Computed values

PBEsol predicts that Al diffusion along the coincidence interface of Mo(110) with Ti-terminated TiN(111) (matched at 14:13 surface cells, rotated by 0.8°, TiN strained by 0.2% and -2.7%) (remark: the same calculation in r2SCAN missed its lab check; an idealized interface; may depend on the cell's width) has a migration energy of the Al interstitial or interstitialcy along [-111] of 1.07 eV and a migration energy of the Al interstitial or interstitialcy along [1-12] of 1.07 eV.